Computed values

| compound | symmetry | system | theory | remark | single-band carrier concentration at 295 K from the absolute value of the mean RH [×10²² cm⁻³] | ratio of Hall mobility to mean free path (in nm) at 295 K [cm² V⁻¹ s⁻¹] |
|---|---|---|---|---|---|---|
| PtMg3 | #185 | r2SCAN-relaxed structure | LAK + Boltzmann transport with a constant mean free path | the same calculation in r2SCAN missed its lab check; may not be converged | 16.5 | 0.265 |